Simulation summary

Task: estimate the r2SCAN result for Ag3 La1 Y2 in P-3m1.
Answer: net moment 0.00 μB/atom

Task: estimate the rev-vdW-DF2 result for ScSeCl in P3m1.
Answer: net moment 0.00 μB/atom

Q: What does r2SCAN give for Be1 Ga2 Nb1 in I4/mmm?
A: The net moment is 0.00 μB/atom.

Q: What does r2SCAN+rVV10 give for As2 Ca2 Hg1 in Cmc2_1?
A: The net moment is 0.00 μB/atom.

Task: estimate the r2SCAN result for Li5NbSi2O9·H2O in P1.
Answer: net moment 0.00 μB/atom

Q: What does vdW-DF-cx give for orthorhombic SiS2?
A: The net moment is 0.00 μB/atom.

Task: estimate the r2SCAN result for Pd3 Ti2 in Cmcm.
Answer: net moment 0.00 μB/atom

Q: What does r2SCAN give for Ba1 C4 O4 in P4/mcc?
A: The net moment is 0.00 μB/atom.

Task: estimate the r2SCAN result for Ba1 Ni1 Sn4 in Cmcm.
Answer: net moment 0.00 μB/atom

Q: What does r2SCAN give for Cs1 F1 Pb1 S1 in Pmn2_1?
A: The net moment is 0.00 μB/atom.

Task: estimate the r2SCAN result for Br12 Ca7 Hg5 O6 in Pm.
Answer: net moment 0.00 μB/atom

Task: estimate the r2SCAN result for Lu1 S2 Sc1 in I4_1/amd.
Answer: net moment 0.00 μB/atom